Within LDA (VASP), a Σ27(115) CSL boundary in cobalt with Si substituted for the tightly packed Co atom is found to have a segregation energy per defect of -0.0261 eV.